First-principles data

NbIr, (101) film, about 9 Å thick, with Mn for the outermost Nb by r²SCAN => magnetization M 0.86 μB/atom